With HSEsol, we obtain for Al8In3LaSb12 [P1] a magnetic moment per atom of 0.00 Bohr magnetons per atom. Calculations on Hg3SiO2F6 [P-3m1] with HSE06+D3 yield a magnetic moment per atom of 0.00 Bohr magnetons per atom. Calculations on In9Sb8N [P1] with r²SCAN yield a magnetic moment per atom of 0.00 Bohr magnetons per atom. Calculations on CaZrV2O8 [I-4m2] with PBE0 yield a magnetic moment per atom of 0.00 Bohr magnetons per atom. Calculations on La2Si5 [Cmmm] with r²SCAN+rVV10 yield a magnetic moment per atom of 0.00 Bohr magnetons per atom. With r²SCAN, we obtain for Li2MgGeO4 (lithium magnesium germanate) [Pc] a magnetic moment per atom of 0.00 Bohr magnetons per atom. With r²SCAN+rVV10, we obtain for Sc5O2 [C2/c] a magnetic moment per atom of 0.00 Bohr magnetons per atom. Calculations on AlNd2Ge6 [C2/m] with r²SCAN (remark: 4f moments left out) yield a magnetic moment per atom of 0.00 Bohr magnetons per atom.